Calculated properties

Calculations on the substitutional-interstitial Ru-O pair (Ru on the Rh site) in Rh (rhodium metal) (Fm3̄m, no. 225) (supercell of 108 sites, pair distance 4.20 Å, 1 shared host neighbour, O with 4 neighbouring Rh) with PBEsol on rescaled r²SCAN geometries (remark: not checked against measurements) yield a pair binding energy (positive when binding is favorable) of 0.040 eV. With RPBE ΔSCF on r²SCAN+rVV10 geometries, we obtain for a Cl atom (bonded to 3 Pd of the surface) of reacted ClF3 (split into Cl (on Pd) and 3 × F (on Pd)) on clean Pd(111) surface (adsorbate coverage of 0.95 per nm²) (remark: its lab check passed, but had no case like this; other products may be lower) a BE(Cl 2p3/2) relative to the Fermi edge with single-line experimental calibration of 198.11 eV. With optB86b-vdW on r²SCAN geometries, we obtain for Si_Ir in AlIr (Pm3̄m, no. 221) (remark: not checked against measurements) a Si impurity formation energy, referenced to bulk Si and bulk Ir of 3.07 eV. With r²SCAN + T-matrix and Boltzmann transport, we obtain for Na_In in ZnInGaO₄ (indium gallium zinc oxide) (R3m, no. 160) (ordered supercell, charge state 0, 1E+20 defects/cc, isotropic average) (remark: this method missed its lab check; the real, disordered material conducts heat much less well) a lattice thermal conductivity at 300 K with a boundary scattering length of 20 nm of 4.53 W m-1 K-1, a lattice thermal conductivity at 300 K with a boundary scattering length of 100 nm of 7.03 W m-1 K-1 and a lattice thermal conductivity at 300 K with a boundary scattering length of 1000 nm of 10.9 W m-1 K-1. Calculations on extra O atom at an interstitial site near the amorphous SiO₂/amorphous InGaZnO₄ interface (1.8 Å into the amorphous InGaZnO4 from interface 1, bonded to 1 In + 1 Si + 1 Zn at charge +2, bonded to 1 In + 1 Si + 1 Zn at charge -2) with HISS (remark: one site in one model; the defect moves or rebonds away from this site; not converged with the cell's size; the same calculation in HSE06 missed its lab check) yield a Fermi level above the amorphous InGaZnO₄ VBM at which charge states +1 and 0 have equal formation energy of 2.22 eV. With HISS + one-dimensional multiphonon theory with HSE06 coupling, we obtain for a V_Ge-V_Ge pair in zinc-blende Si₀.₅Ge₀.₅ (chemically ordered alloy, total spin moment of 0 μ_B in the 0 charge state and 1 μ_B in the -1 charge state) (remark: the same atoms are lower as another defect; the spin is unsure; may be a broken-symmetry spin state; from an extrapolated curve; other routes probably dominate; such values missed their lab check badly, and real capture can be far faster) a direct nonradiative multiphonon hole capture cross section at T = 300 K, initial charge state -1 of 3.6e-16 cm². Calculations on an O_N-V_B pair in cubic boron nitride (charge 0, spin 1, about C3v symmetry, nucleus: O with 3 B at 1.53 Å, part of the defect, 2.8 Å from the atom with the most spin) with DD-PBE0 on HSE06 geometries yield a ¹⁷O hyperfine coupling (A_xx + A_yy + A_zz)/3 of 3.89 MHz, a ¹⁷O dipolar hyperfine coupling T (A∥ = a_iso + 2T) of 0.07 MHz, an e²qQ/h for ¹⁷O of 8.27 MHz and a Voronoi spin population of the atom of 0.002 electrons. With r²SCAN+rVV10, we obtain for the ligand transfer F* + SiI4 → I* + SiFI3, which hands I to a top Zn atom (originally bonded to 4 F and 1 O) on fluorinated w-ZnO(101̄0) (11.9 F/nm²) (A = 1.34 nm² per surface cell) (remark: the surface is metastable, as it has a lower form) a r(I-Zn) at the TS, bond formed of 2.95 Å, a r(Si-F) at the TS, bond formed of 2.10 Å, a silicon-iodine distance in the transition-state geometry, for the bond that breaks of 2.56 Å, a F–Zn distance at the saddle point, shorter of two bonds broken by the reaction of 2.04 Å, a F-Zn distance at the transition state, a bond that the reaction breaks, longer of two of 2.07 Å and a lower bound on the magnitude of the transition-state imaginary frequency of 53 1/cm. With HSE06 + transition-state theory with r²SCAN prefactors, we obtain for an O vacancy in amorphous In-Ga oxide (In:Ga = 3:1) (180-atom sample no. 6) (remark: a learned potential made the glass; not checked against measurements; corrected for the glass's own relaxation) a log10 of the diffusion prefactor in cm²/s (charge +2, 100 to 400 °C) of -1.1. With rev-vdW-DF2, we obtain for N incorporated interstitially just under the mixed Al–Rh termination of RhAl(110) (nitrogen overlayer of 5.3 atoms/nm² (4 per cell), most loosely bound atom at its most stable interstitial site within a depth of 2.15 Å, others left adsorbed) a vertical position of N above the clean surface's outermost atoms of -0.81 Å, a shortest d(N–Al) of 1.89 Å, a shortest d(N–Rh) of 2.09 Å, a nearest-neighbor N–N distance between this atom and the rest of the layer of 2.97 Å and a partial charge on N from Bader analysis of -1.48 e. Calculations on B diffusion along the Σ13 (431)[-111] symmetric tilt grain boundary in bcc W with r2SCAN (remark: this method missed its lab check) yield a Q = E_f + E_m along [1̄11] (E_f = 0 if no defect must form) of 0.95 eV, a Q = E_f + E_m along [25̄7] (E_f = 0 if no defect must form) of 3.20 eV, an activation energy in the easiest direction minus the bulk value of -0.75 eV and a segregation-corrected activation energy difference, Q_gb + E_seg − Q_bulk (easiest direction) of -4.06 eV. With r2SCAN, we obtain for Mg_Ir in IrO₂ (iridium dioxide) (P4₂/mnm, no. 136) a q_Bader(Mg) of 1.76 e, a μ(Mg) of 0 μ_B, a relaxation volume of -0.8 Å^3 and a minimum Mg-O distance of 2.01 Å. With ωB97M-V//ωB97X-D3(BJ), we obtain for Hf(C₂H₅)Cl₃ + Zn(C₂H₅)₂ → Hf(C₂H₅)₂Cl₂ + Zn(C₂H₅)Cl (gas-phase ligand exchange) (remark: not checked against measurements; the saddle lies below the separated products; a lower saddle may exist; part of the path wasn't followed, so the barrier may be higher) an activation enthalpy ΔH‡ at 298 K relative to separated reactants (singlet pathway) of -5.2 kJ mol⁻¹. With HSE06, we obtain for an In_Si-Oᵢ pair in c-silicon (spin state with total moment 0 μB for defect charge +1 and 1 μB for defect charge 0) an E(+1/0) - E_VBM of 0.11 eV and a donor ionization energy (+1/0) of 1.03 eV. With r²SCAN-D4/SMD//B3LYP-D4, we obtain for the aqueous cleavage of the Al-O bond of [AlF2(H2O)3-OH2]⁺ by water (solvent exchange reaction in pure water, 3 more waters included explicitly) (remark: this method missed its lab check; ωB97M-V's barriers on metals are below measured ones) an effective activation Gibbs energy at 25 °C (maximum rise above the lowest preceding minimum, reactants included) of 39.6 kJ mol⁻¹ and a per-bond log10 TST rate (rate in s⁻¹) in water alone at T = 25 °C of 5.9. With HSE06 on r²SCAN geometries, we obtain for an O atom (bonded to 4 In at 2.13 to 2.23 Å) in In₂O₃ with an amorphous structure (quenched structure 7, no defects) (remark: such values missed their lab check; a learned potential made the glass) a ¹⁷O quadrupolar coupling constant C_Q of 1.29 MHz. With r²SCAN on HSE06 geometries, we obtain for Ruᵢ in alpha-aluminum oxide (R3̄c, no. 167) (charge +1, spin 1/2, about Ci symmetry, nucleus: Al with 6 O at 1.84 to 2.05 Å, 2.84 Å from the atom with the most spin, mean of 2 alike) (remark: the isotropic part lacks core polarization) a ²⁷Al Fermi contact coupling A_iso of -3.11 MHz and an axial part b of the aluminum-27 hyperfine interaction (A∥ = A_iso + 2b) of 0.71 MHz. Calculations on gaseous Fe(allyl) (name: (allyl)iron) with G0W0@ωB97X-D3(BJ)//ωB97X-D3(BJ) (remark: not checked against measurements; a ground state's spin is unsure) yield an ionization energy of occupied level 19, counted from the highest, degenerate levels grouped of 16.6 eV, an ionization energy of occupied level 20, counted from the highest, degenerate levels grouped of 18.9 eV, an ionization energy of occupied level 21, counted from the highest, degenerate levels grouped of 21.8 eV and an ionization energy of occupied level 22, counted from the highest, degenerate levels grouped of 25.5 eV. Calculations on interstitial F in 3C-SiC (F-43m) (charge +1) with HSE06 (partly with r²SCAN force constants) + T-matrix (remark: not checked against measurements; the defect's scattering is probably a little low; a charged defect's resonance can depend on the cell's size; from a small supercell, whose images affect the defect strongly; rough, as an atom is too loosely held to be harmonic) yield a minimum resonant phonon-scattering frequency, sharp or broad, from the phase shifts δ(ω) of 2.3 THz. Calculations on the reactant complex of the gas-phase protolysis Al(CH3)Cl2 + HCl → AlCl3 + CH4 (singlet) with ωB97X-D3(BJ) yield a H-C internuclear distance for the bond formed in going from reactants to products of 4.05 Å and a Mayer bond order (MBO) of the H–C bond created during the reaction of 0.00. With ωB97M-V//r²SCAN+rVV10, we obtain for the ligand transfer F* + BCl3 → Cl* + BFCl2, which hands Cl to a top Al atom (originally bonded to 5 F) on α-AlF3(01-12) at its fivefold site (1.92 nm² cell) (remark: not checked against measurements) an E(most strongly bound state found) − E(separated reactants) of -1.51 eV. Calculations on the reaction AlBr2I* → AlBrI* + Br* on Al-terminated D023-ZrAl3(110) with harmonic transition-state theory on RPBE//rev-vdW-DF2 yield a log10 of the forward rate constant in s⁻¹ at 200 °C of 12.3, a log10 of the forward rate constant in s⁻¹ at 300 °C of 12.3, a log10 of the forward rate constant in s⁻¹ at 400 °C of 12.3, a log10 of the reverse rate constant in s⁻¹ at 300 °C, per site at unit coverages of 10.1 and a log10 of the reaction probability per gas-surface collision at 300 °C of 0.0. With r2SCAN, we obtain for palladium impurity at the CSL Σ7 (213̄0)[0001] symmetric tilt boundary in close-packed hexagonal ruthenium (solute coverage of one atom per 0.61 nm²) (remark: only its sign was checked against measurements; the host has moments that may be an artifact) a Rice-Wang change in work of separation per solute atom, solute left in its as-cleaved position (negative if embrittling) of -0.20 eV and a ΔW_sep (solute at its as-cleaved surface site) of -0.05 J/m2. Calculations on the reaction Hf(NH)F3* → HfF3* + NH* on Hf/N-terminated HfN(100) with RPBE//rev-vdW-DF2 yield an activation barrier relative to the adsorbed reactant of 2.12 eV. Calculations on H_i defect in amorphous Sn-Zn oxide, cation ratio Sn:Zn = 1:2 (154-atom supercell, sample 5, E_F at the CBM, referenced to ½H₂) with r2SCAN (remark: a learned potential made the glass; the activation energy is too high, to judge by measurements on In-Ga-Zn oxides) yield a ΔE_f(min) + ΔE_m(long-range) for charge state +1 of -0.07 eV. With HISS, we obtain for La-on-Si substitutional defect near the amorphous La₂O₃/amorphous SiO₂ heterointerface (at a depth of 0.6 Å in amorphous SiO₂ from interface 1, 4-fold coordinated by O) (remark: one site in one model; shallow levels aren't counted) a charge state stable throughout the band gap of amorphous La₂O₃ of -1 e. With r²SCAN on r²SCAN+rVV10 geometries, we obtain for a C atom (bonded to 3 H and N; one of 3 alike) of intact adsorbed AlH3(NMe3) on clean Mo(110) surface (adsorbate coverage of 0.89 per nm²) (remark: at best metastable, as a reacted form is lower) a Q_Bader of C (ground state) of 0.29 e. With TASK on r²SCAN geometries, we obtain for ZnSe (F-43m) with Br on 3.12% of the Se sites (6.9×10²⁰ cm⁻³) (periodic array of neutral dopants, at the undoped r2SCAN lattice, no spin-orbit coupling) (remark: not checked against measurements) an E_F − E_C (rigid-band approximation, undoped host at the same electron concentration) of 1.035 eV and a density of states at E_F with the host bands unperturbed and E_F shifted to give the same electron concentration of 2.1e+21 per eV per cm³. With PBEsol, we obtain for the C adatom on the (110) surface of NiAl (nickel monoaluminide) (Pm3̄m, no. 221) (stepped (5 4 1̄) surface, unreconstructed, step direction [11̄1], 10.5 Å terrace width, C midway across the terrace with 9.9 Å of step per C, bonded to 2 Ni and 2 Al on the terrace) a height relative to the unrelaxed terrace of 0.44 Å and a minimum C-Ni distance of 1.80 Å. With r²SCAN ΔSCF on HSE06 geometries, we obtain for an added S atom (bonded to 3 O at 1.51 to 1.61 Å; 2.3 Å into the amorphous InGaZnO4 from the interface) at an O vacancy with added S (charge +6; 2.3 Å into the amorphous InGaZnO4 from the interface) in a stack of non-crystalline Al₂O₃ layer over a non-crystalline InGaZnO₄ underlayer (remark: atoms' shifts narrowly missed their lab check; one small model of the interface; includes a wider rearrangement of the stack; an unsure alignment; atoms move off their sites; the passivant doesn't stay bonded at the defect) a S 2p3/2 peak position (binding energy, amorphous InGaZnO₄ VBM at zero, calibrated to one experimental peak) of 167.10 eV. Calculations on the reconstructed (101) surface of α-cristobalite SiO₂ with NH₂, with 2.5 HF per nm² adsorbed (A = 1.63 nm² per surface cell) with r²SCAN+rVV10 (remark: the surface is metastable, as it has a lower form) yield a mean QTAIM (Bader) atomic charge in the starting surface, surface Si subsequently bonded to 1 added F of 3.33 e, a mean Bader charge of surface Si bonded to 1 added F, after modification of 3.37 e, a mean Si–O back-bond length before modification, for back bonds that stay intact, surface Si bonded to 1 of the added F of 1.623 Å and a d_bb(Si–O), mean over intact back bonds, after modification, surface Si bonded to 1 added F of 1.607 Å. With binary-encounter-Bethe (BEB) theory on G0W0 levels//ωB97X-D3(BJ), we obtain for gaseous BF (name: boron monofluoride) (remark: not checked against measurements) a Maxwellian-averaged ionization rate coefficient at an electron temperature of 2 eV of 5.9e-17 m³/s, a Maxwellian-averaged ionization rate coefficient at an electron temperature of 3 eV of 5.1e-16 m³/s, a Maxwellian-averaged ionization rate coefficient at an electron temperature of 5 eV of 3.4e-15 m³/s and a Maxwellian-averaged ionization rate coefficient at an electron temperature of 10 eV of 1.8e-14 m³/s.